| Crystal | Case | Functional | Remark | Result |
|---|---|---|---|---|
| non-crystalline Al₂HfO₅ | molybdenum substitutional on aluminum (Mo_Al), site-to-site average | HSE | this method missed its lab check; a learned potential made the glass | unrelaxed charge transition level from E_VBM, +1 → +2 in the +1 geometry 1.03 eV; EC − Et, vertical transition +1 → +2 4.70 eV; unrelaxed charge transition level from E_VBM, +1 → 0 in the +1 geometry 4.81 eV; EC − Et, vertical transition +1 → 0 0.92 eV; unrelaxed charge transition level from E_VBM, 0 → +1 in the 0 geometry 1.91 eV; EC − Et, vertical transition 0 → +1 3.82 eV |
| amorphous Ta52Nb41Ge7 oxide | - | r²SCAN+rVV10 | a learned potential made the glass; this method failed its lab check; its conductivities tend to be low | Allen–Feldman κ at 100 K 0.359 W m-1 K-1; Allen–Feldman κ at 150 K 0.479 W m-1 K-1; Allen–Feldman κ at 200 K 0.562 W m-1 K-1; Allen–Feldman κ at 250 K 0.623 W m-1 K-1; Allen–Feldman κ at 400 K 0.727 W m-1 K-1; Allen–Feldman κ at 500 K 0.762 W m-1 K-1 |